Calculated properties

| Crystal | Case | Functional | Remark | Zn 1s binding energy shift without final-state effects, relative to the Zn average in the defect-free film [eV] | ΔEB(Zn 1s, initial state) with respect to the same site in the defect-free cell [eV] |
|---|---|---|---|---|---|
| amorphous GaZnO_x (Ga/Zn = 1/2) | Zn atom (bonded to 4 O; 3.57 Å from the defect) at an O vacancy holding one H (charge +1; as H on metal; the missing O was bonded to 3 Ga; nearest metals Ga at 1.8 Å, Ga at 1.9 Å, Ga at 2.5 Å, Zn at 3.4 Å and Zn at 3.6 Å) | r²SCAN | not checked against measurements; a learned potential made the glass; includes a lasting rearrangement of the glass; without the cell's charged background, about 0.2 eV higher per unit of positive charge; with the core hole its sign may differ | -0.02 | -0.11 |
| a-In–Ga–Zn–O with cation ratio In:Ga:Zn = 1:1:2 | Zn atom (bonded to 4 O; 2.85 Å from the defect) at an O vacancy holding two H (charge +2; as one H on metal and a hydroxyl; the missing O was bonded to 1 In, 1 Ga and 2 Zn; nearest metals Zn at 2.0 Å, Zn at 2.0 Å, In at 2.2 Å, Ga at 2.4 Å and Zn at 3.4 Å) | r²SCAN | not checked against measurements; a learned potential made the glass; without the cell's charged background, about 0.2 eV higher per unit of positive charge; with the core hole its sign may differ | 0.15 | 0.18 |
| amorphous In-Ga-Zn oxide (In:Ga:Zn = 1:3:6) | Zn atom (bonded to 4 O; 3.97 Å from the defect) at interstitial H (charge +1; as a hydroxyl; nearest metals Zn at 2.3 Å, Ga at 2.5 Å, Ga at 2.6 Å, Zn at 2.7 Å and Ga at 3.1 Å) | r²SCAN | not checked against measurements; a learned potential made the glass; without the cell's charged background, about 0.2 eV higher per unit of positive charge; with the core hole its sign may differ | 0.07 | 0.00 |
| glassy InGaZnO4 | Zn atom (bonded to 3 O; to 4 O without the defect; 1.82 Å from the defect) at an O vacancy holding one H (charge -1; as H on metal; the missing O was bonded to 1 Ga and 3 Zn; nearest metals Zn at 1.6 Å, Zn at 1.8 Å, Ga at 1.9 Å, Zn at 2.0 Å and In at 3.4 Å) | r²SCAN | not checked against measurements; a learned potential made the glass; metals trap two of the electrons, and in HSE06 such forms are almost never as stable as charge +1; without the cell's charged background, about 0.2 eV higher per unit of positive charge; with the core hole its sign may differ | 0.84 | 0.65 |
| amorphous In-Zn oxide (In:Zn = 1:2) | Zn atom (bonded to 4 O; to 5 O without the defect; 2.42 Å from the defect) at an O vacancy (charge 0; the missing O was bonded to 3 In and 2 Zn; nearest metals Zn at 1.6 Å, In at 1.9 Å, In at 2.4 Å, Zn at 2.4 Å and In at 2.7 Å) | r²SCAN | not checked against measurements; a learned potential made the glass; includes a lasting rearrangement of the glass; with the core hole its sign may differ | 0.15 | 0.17 |
| amorphous GaZnO_x (Ga/Zn = 1/1) | Zn atom (bonded to 4 O; to 5 O without the defect; 2.26 Å from the defect) at an O vacancy (charge 0; the missing O was bonded to 2 Ga and 1 Zn; nearest metals Ga at 1.5 Å, Ga at 1.6 Å, Zn at 2.3 Å, Zn at 3.3 Å and Ga at 3.6 Å) | r²SCAN | not checked against measurements; a learned potential made the glass; with the core hole its sign may differ | 0.72 | 0.71 |
| amorphous GaZnO_x (Ga/Zn = 1/5) | Zn atom (bonded to 4 O; to 5 O without the defect; 3.65 Å from the defect) at an O vacancy holding two H (charge 0; as two H on metals; the missing O was bonded to 1 Ga and 3 Zn; nearest metals Ga at 1.8 Å, Zn at 2.0 Å, Zn at 2.7 Å, Zn at 2.8 Å and Zn at 3.1 Å) | r²SCAN | not checked against measurements; a learned potential made the glass; with the core hole its sign may differ | -0.21 | 0.24 |
| amorphous InZnO_x (In/Zn = 1/5) | Zn atom (bonded to 5 O; 3.86 Å from the defect) at interstitial H (charge +1; as a hydroxyl; nearest metals Zn at 2.2 Å, Zn at 2.4 Å, Zn at 2.6 Å, Zn at 2.7 Å and In at 2.8 Å) | r²SCAN | not checked against measurements; a learned potential made the glass; without the cell's charged background, about 0.2 eV higher per unit of positive charge; with the core hole its sign may differ | -0.14 | -0.04 |